formula, space group, case, method, remark, result
AgCd2AlS4, #31, "+3% biaxial strain in the (001) plane, other dimensions held", PBEsol, -, average nearest-neighbor distance ⟨dNN⟩ 2.392 Å; shortest S–X distance (X in the first shell) 2.286 Å; longest S bond length in the first coordination shell 2.616 Å
Cd2C, #225, -, PET-MAD-S 1.6 (machine-learned potential), -, cell volume per atom 17 Å³/atom
GaTe (gallium telluride), -, "free-standing 2D crystal, on the lattice of GaSe", PBE, -, directionally averaged hole effective mass (harmonic mean) 0.173 m_0
Fe2CoPdNi4, Pmmm, -1.5% uniaxial strain along [010], EAM (force field), -, cell volume per atom 12 Å³/atom
C54 titanium disilicide, -, "+2% biaxial strain in the (001) plane, other dimensions held", PBE, -, electronic density of states near the Fermi level (within about 0.2 eV) 0.375 states/eV per atom; energy difference ΔE with respect to the unstrained lattice 10.81 meV atom⁻¹; mean in-plane stress σ∥ (positive = tensile) 6.083 GPa
LiBGeO4, #82, "+2.4% biaxial strain in the (001) plane, other dimensions held", PBEsol, -, lowest q = 0 optical phonon frequency ν_opt (minus sign if imaginary) 222.8 1/cm
Sn3NbS5Se3, #156, -, r²SCAN+D3(BJ), -, electronic density of states near the Fermi level (within about 0.4 eV) 0.296 states/eV per atom
ScVBr6, #162, -, r2SCAN, doubtful: it includes the strain energy of another functional's geometry, heat of formation -1.6 eV atom⁻¹
In2AlAs3, #119, -, PBEsol, without LO-TO splitting, maximum zone-center phonon frequency (no LO-TO splitting) 342 1/cm
CdI2-type platinum dioxide, -, +2.4% biaxial strain in the (0001) plane, LDA, -, theoretical Eg^dir 1.789 eV
Ba2AgSb, Fm-3m, -, revPBE+D3(BJ), -, cell volume per atom 34 Å³/atom
ordered Zr0.25Ti0.75O2, #21, +2.4% biaxial strain in the (100) plane, PBE, doubtful, directionally averaged hole effective mass (harmonic mean) 3.005 m_0
HfWO5, #6, +3.6% shear strain between [010] and [001], r2SCAN, -, electron effective mass m* 0.76 m_0
Ba2FeTaO6 (barium iron tantalate), #123, -, PET-OMat-S (machine-learned potential), -, elastic tensor component C44 96.51 GPa
ZrCd, #129, -, LAK, -, electronic density of states near the Fermi level (within about 0.2 eV) 0.572 states/eV per atom; average Fermi velocity 4.649 10⁵ m/s
ZnSiS3, #9, -1.5% uniaxial strain along [001], PBE, -, electron effective mass m* 0.50 m_0
Ti4Al2CN, P-3m1, -0.5% biaxial strain in the (0001) plane, SevenNet-0 (machine-learned potential), -, energy difference ΔE with respect to the unstrained lattice 0.504 meV atom⁻¹; mean in-plane stress σ∥ (positive = tensile) -1.201 GPa
sigma-nickel pyrophosphate, -, -1% biaxial strain in the (001) plane, PBE+U, not the ground state, theoretical energy gap 3.5 eV
ZrSe2 (zirconium diselenide), #164, -, PBE+D3(BJ), -, elastic tensor component C44 15.26 GPa; Poisson's ratio νH in the Hill approximation 0.200
ordered TiSi0.625Ge0.375, #8, -, LDA, -, electronic density of states near the Fermi level (within about 0.4 eV) 0.600 states/eV per atom
HfSnS4, Cmmm, -2.4% biaxial strain in the (001) plane, MACE-MPA-0 (machine-learned potential), -, cell volume per atom 22 Å³/atom
α-tin, #227, -, PBEsol+SOC, doubtful, electronic density of states near the Fermi level (within about 0.2 eV) 0.090 states/eV per atom
Lu4Bi3P, #221, -, PBEsol, -, B0 68 GPa
SnSi6Ge7, #146, -, GFN1-xTB (tight binding), -, elastic tensor component C13 45.77 GPa; elastic tensor component C33 137.7 GPa; elastic tensor component C44 33.52 GPa; Poisson's ratio νH in the Hill approximation 0.290; Vickers hardness HV from an empirical formula 5.610 GPa; polycrystalline longitudinal sound velocity 5.614 km s⁻¹